{"compound": "GeHg₂Te₄", "space_group": "C2, no. 5", "method": "PET-OMAD-S (machine-learned potential)", "volume [Å³ per atom]": 31.6}
{"compound": "BaScAuTe₃ (barium scandium gold telluride)", "space_group": "P2₁/m, no. 11", "method": "HSE", "volume [Å³ per atom]": 31.1}